## model SiOCH: methylated a-SiO<sub>2</sub>, 2.8 Si-CH<sub>3</sub> nm⁻², 1.4 OH nm⁻², methoxo(methyl)bis(methylcyclopentadienyl)hafnium adsorbed, 1.45 nm² of surface per supercell
ωB97M-V//r²SCAN+rVV10 results
remark: not checked against measurements; one patch of a glass that a learned potential made; the slab may have a lower form
molecular adsorption energy (negative if bound): -1.16 eV